Crystal	Space group	Theory	Shear modulus [GPa]	Young's modulus [GPa]
Sr4Pt3Cu	#25	r2SCAN+rVV10	25	65
SrLaIn	P63/mmc	r2SCAN	24	59
BiZr4Te3	#187	r2SCAN	62	152
La3AgN	Pnma	r2SCAN	26	68
Sc2S	R-3m	r2SCAN	35	91
PbSc3Te2	#71	r2SCAN+rVV10	40	99
NaPb3Cl7	#63	r2SCAN+rVV10	9	26
TlAgZn2S4	#121	r2SCAN	22	58